Calculated properties

the In₀.₁₈₇₅Ga₀.₈₁₂₅As/Al₀.₈₇₅Ga₀.₁₂₅As₀.₈₁₂₅P₀.₁₈₇₅ interface, pseudomorphic on GaAs(001) was studied in HSE06 + SOC, where its barrier height for electrons going from In₀.₁₈₇₅Ga₀.₈₁₂₅As to Al₀.₈₇₅Ga₀.₁₂₅As₀.₈₁₂₅P₀.₁₈₇₅ equals 0.260 eV, its barrier height for holes going from In₀.₁₈₇₅Ga₀.₈₁₂₅As to Al₀.₈₇₅Ga₀.₁₂₅As₀.₈₁₂₅P₀.₁₈₇₅ equals 0.654 eV, its theoretical E_g(In₀.₁₈₇₅Ga₀.₈₁₂₅As) equals 1.03 eV and its theoretical E_g(Al₀.₈₇₅Ga₀.₁₂₅As₀.₈₁₂₅P₀.₁₈₇₅) equals 1.95 eV.

Fm-3m ThSe(100) on P-6m2 WC(10-10) was studied in r2SCAN+rVV10, where its ideal work of separation (W_sep) equals 3.82 J/m2, its smallest cross-interface atomic separation equals 2.70 angstrom and its work function of ThSe minus that of WC equals -2.62 eV.

Within r2SCAN+rVV10, an In (110) [I4/mmm]/PrHg (100) [Pm-3m] stack is found to have an ideal work of separation (W_sep) of 2.24 J/m2, a smallest cross-interface atomic separation of 3.22 angstrom and a work function of In minus that of PrHg of 0.848 eV.

Within r2SCAN+rVV10 with HSE06 band edges, a film of ZrN (100) [Fm-3m] on LaAlO₃ (110) [Pm-3m] (remark: this method failed a lab check: a barrier's change between two metals on one substrate) is found to have a Schottky barrier to the conduction band of 0.230 eV and a Schottky barrier to the valence band of 4.64 eV.

NbSi2 on CdS(0001) was studied in r²SCAN, where its interface energy equals 1.52 J/m2.

Within r2SCAN+rVV10, a Cr₂AlC (0001) [P6₃/mmc]/CdS (11-20) [P6₃mc] stack, lattice match 3 is found to have a smallest cross-interface atomic separation of 2.29 angstrom and an interface dipole (ID) of 0.420 eV.

a Sr (0001) [P6₃/mmc]/KCl (100) [Fm-3m] stack was studied in r2SCAN+rVV10, where its smallest cross-interface atomic separation equals 3.25 angstrom and its interface dipole (ID) equals 1.53 eV.

a TaSi₂ (10-10) [P6₄22]/LaVO₄ (001) [P2₁/c] stack was studied in r2SCAN+rVV10 (remark: this method failed a lab check: work of separation), where its ideal work of separation (W_sep) equals 1.63 J/m2.

a PrNbO₄ (010) [C2/c]/NaNO₃ (10-11) [R-3c] stack was studied in r2SCAN+rVV10, where its ideal work of separation (W_sep) equals 0.755 J/m2, its smallest cross-interface atomic separation equals 2.19 angstrom and its interface dipole (ID) equals 0.536 eV.

N1 Zr2 in P4₂/mnm was studied in r²SCAN, where its compression modulus equals 184 GPa.

a VRh₃ (110) [Pm-3m]/Na₂S₅ (011) [Pnma] stack was studied in r2SCAN+rVV10, where its smallest cross-interface atomic separation equals 2.25 angstrom and its interface dipole (ID) equals 0.595 eV.

Within r2SCAN+rVV10, a NdOCl (001) [P4/nmm]/BaSnO₃ (100) [Pm-3m] stack is found to have an ideal work of separation (W_sep) of 0.623 J/m2, a smallest cross-interface atomic separation of 2.69 angstrom and an interface dipole (ID) of -0.880 eV.

AgInS₂ (110) [I-42d] with a BeO (10-10) [P6₃mc] overlayer was studied in r2SCAN+rVV10 with HSE06 band edges, where its barrier height for holes going from BeO to AgInS₂ equals -2.90 eV and its barrier height for electrons going from AgInS₂ to BeO equals 5.24 eV.

Within r2SCAN+rVV10 with HSE06 band edges, Pbam Ca2SnO4(101) on F-43m AlP(110) is found to have a barrier height for holes going from Ca₂SnO₄ to AlP of -1.79 eV and a barrier height for electrons going from AlP to Ca₂SnO₄ of 0.416 eV.

Within r2SCAN+rVV10, a NbN (100) [Fm-3m]/Cu₂ZnSiS₄ (110) [Pmn2₁] stack (remark: this method failed a lab check: work of separation) is found to have an ideal work of separation (W_sep) of 0.842 J/m2.

I-43m Li3NbO4(110) on R-3m Sr2NBr(10-14) was studied in r2SCAN+rVV10 with HSE06 band edges, where its barrier height for holes going from Li₃NbO₄ to Sr₂NBr equals -3.09 eV and its barrier height for electrons going from Sr₂NBr to Li₃NbO₄ equals -0.488 eV.

Within r2SCAN+rVV10 with HSE06 band edges, a film of NbB (010) [Cmcm] on GaAs (110) [F-43m] (remark: this method failed a lab check: a barrier's change between two metals on one substrate) is found to have a Schottky barrier to the conduction band of 0.867 eV and a Schottky barrier to the valence band of 0.439 eV.

a Pt (111) [Fm-3m]/Y₄C₅ (010) [Pbam] stack was studied in r2SCAN+rVV10, where its ideal work of separation (W_sep) equals 3.93 J/m2, its smallest cross-interface atomic separation equals 2.08 angstrom and its work function of Pt minus that of Y₄C₅ equals 2.66 eV.

Within r2SCAN with HSE06 band edges, V3Si on Ge(110) is found to have a Schottky barrier to the conduction band of 0.561 eV and a Schottky barrier to the valence band of 0.0915 eV.

an IrP₃ (100) [Im-3]/CaZrO₃ (010) [Pnma] stack was studied in r2SCAN+rVV10, where its ideal work of separation (W_sep) equals 1.31 J/m2, its smallest cross-interface atomic separation equals 1.64 angstrom and its interface dipole (ID) equals 1.57 eV.

Within derived from HSE06 and from an estimate of the branch point (r2SCAN), O5 Te2 in P2₁ is found to have an E_BP − E_VBM (shifted) of 2.585 eV.

an OsSb₂ (010) [Pnnm]/SiO₂ (100) [P4₃2₁2] stack was studied in r2SCAN+rVV10, where its smallest cross-interface atomic separation equals 1.97 angstrom and its interface dipole (ID) equals -2.75 eV.

Within r²SCAN, Nb4 O5 in Cmmm (remark: the crystal is unstable) is found to have an energy liberated by reaction with solid Al of 2.61 eV per Al atom.

Within r²SCAN, a ReSi electrode on a-ZrO₂ (remark: a learned potential made the glass) is found to have a Φ_m,vac (separated metal slab) of 4.72 eV and an ideal work of separation with unrelaxed surfaces of 1.77 J/m2.

Within r²SCAN, an a-Mg₀.₆Al₀.₄O₁.₂ gate dielectric on GaN (remark: a learned potential made the glass) is found to have a ρ (insulator) of 2.82 g/cm3 and an electronic dielectric constant of the gate insulator of 2.71.

Within r2SCAN+rVV10 with HSE06 band edges, a film of Mg (10-11) [P6₃/mmc] on FeF₂ (101) [P4₂/mnm] (remark: this method failed a lab check: a barrier's change between two metals on one substrate) is found to have a Schottky barrier to the conduction band of 1.76 eV and a Schottky barrier to the valence band of 1.95 eV.

Within r2SCAN+rVV10, a Mg (0001) [P6₃/mmc]/PtSn (10-10) [P6₃/mmc] stack is found to have an ideal work of separation (W_sep) of 1.62 J/m2, a smallest cross-interface atomic separation of 2.75 angstrom and a work function of Mg minus that of PtSn of -0.667 eV.

a Co (110) [Fm-3m]/Rb₂SnCl₆ (110) [Fm-3m] stack, lattice match 3 was studied in r2SCAN+rVV10, where its smallest cross-interface atomic separation equals 2.25 angstrom and its interface dipole (ID) equals 0.0681 eV.

Within r2SCAN+rVV10 with HSE06 band edges, the Ir (001)/Hf-terminated SrHfO₃ (101) interface is found to have a Schottky barrier to the conduction band of 3.13 eV.

Within HSE06 + SOC, the Ge/Si₀.₂₈₁₂₅Ge₀.₅₉₃₇₅Sn₀.₁₂₅ interface, pseudomorphic on Si₀.₂₈₁₂₅Ge₀.₅₉₃₇₅Sn₀.₁₂₅(001) is found to have a barrier height for electrons going from Ge to Si₀.₂₈₁₂₅Ge₀.₅₉₃₇₅Sn₀.₁₂₅ of 0.0446 eV, a barrier height for holes going from Ge to Si₀.₂₈₁₂₅Ge₀.₅₉₃₇₅Sn₀.₁₂₅ of 0.122 eV, a theoretical E_g(Ge) of 0.621 eV and a theoretical E_g(Si₀.₂₈₁₂₅Ge₀.₅₉₃₇₅Sn₀.₁₂₅) of 0.788 eV.

P6/mmm TaB2(10-11) on P63/mmc NiAs(10-11), fit 4 was studied in r2SCAN+rVV10, where its ideal work of separation (W_sep) equals 2.50 J/m2, its smallest cross-interface atomic separation equals 1.96 angstrom and its work function of TaB₂ minus that of NiAs equals -0.393 eV.

Within r2SCAN+rVV10, an In (110) [I4/mmm]/LuIr₂ (100) [Fd-3m] stack, lattice match 2 is found to have an ideal work of separation (W_sep) of 2.74 J/m2, a smallest cross-interface atomic separation of 2.64 angstrom and a work function of In minus that of LuIr₂ of -0.812 eV.